Computed values

Formula	Case	Theory	min. C-Ru interatomic distance, d_min [Å]	Bader charge qB of the C impurity [e]	Expansion normal to the boundary relative to the clean boundary [Å]
C at the (112̄1)[11̄00] symmetric tilt grain boundary in hcp Ru	interstitial, 1.19 solute atoms per nm²	DFT-r2SCAN	1.94	-0.87	0.06